Simulation summary

intermetallic Ti$_{3}$Pd$_{2}$ (P4/mmm) was studied in HSEsol, where its density of states within about 0.2 eV of the Fermi energy equals 0.678 states/eV per atom, its spin polarization ratio near the Fermi energy equals 0.11 % and its largest local magnetic moment (spin contribution) equals 0.921 μB.
Within optB86b-vdW, the (001) surface plane of intermetallic V$_{3}$Cr$_{2}$ (I4/mmm) (7.3 Å film) is found to have a density of states within about 0.2 eV of the Fermi energy of 1.154 states/eV per atom.
intermetallic Mg$_{2}$PtPd$_{3}$ (Cmmm) was studied in HSEsol, where its density of states within about 0.2 eV of the Fermi energy equals 0.295 states/eV per atom.
Within DFT (r2SCAN), the (100) surface plane of intermetallic Co$_{4}$Pd$_{3}$ (Immm) (6.5 Å film) is found to have a density of states within about 0.2 eV of the Fermi energy of 0.685 states/eV per atom, a spin polarization ratio near the Fermi energy of -54.25 % and a largest local magnetic moment (spin contribution) of 2.131 μB.
Within hybrid DFT (HSE06), the (010) surface plane of SnGeTe$_{3}$ (Ima2) (6.3 Å film) is found to have a density of states within about 0.2 eV of the Fermi energy of 0.158 states/eV per atom.
The (001) surface plane of intermetallic TiPd$_{2}$ (I4/mmm) (4.3 Å film) was studied in DFT (PBEsol), where its density of states within about 0.2 eV of the Fermi energy equals 1.046 states/eV per atom.
Within hybrid DFT (HSE06), the (10$\bar{1}$0) surface plane of Mn$_{2}$Ga$_{2}$Ge (manganese gallium germanide) (P$\bar{3}$m1) (10.6 Å film) is found to have a density of states within about 0.2 eV of the Fermi energy of 0.312 states/eV per atom, a spin polarization ratio near the Fermi energy of -8.51 % and a largest local magnetic moment (spin contribution) of 3.933 μB.
Within r2SCAN+SOC, the (11$\bar{2}$0) surface plane of Nb$_{4}$InC$_{2}$P (P$\bar{6}$m2) (8.0 Å film) is found to have a density of states within about 0.2 eV of the Fermi energy of 0.603 states/eV per atom.
Within DFT (r2SCAN), intermetallic RhBi$_{4}$ (P4/nbm) is found to have a density of states within about 0.2 eV of the Fermi energy of 0.527 states/eV per atom.
The (001) surface of Y2Ge3 (Immm) (4.2 Å film) was studied in BEEF-vdW, where its density of states within about 0.2 eV of the Fermi energy equals 1.107 states/eV per atom.
Within BLYP, Nb2AuC (R3m) is found to have a density of states within about 0.2 eV of the Fermi energy of 0.698 states/eV per atom and an average v$_{F}$ of 3.713 10⁵ m/s.
Within DFT (r2SCAN), the (11$\bar{2}$0) surface plane of intermetallic CoCu$_{6}$Al (R$\bar{3}$m) (10.1 Å film) is found to have a density of states within about 0.2 eV of the Fermi energy of 0.379 states/eV per atom and a largest local magnetic moment (spin contribution) of 1.926 μB.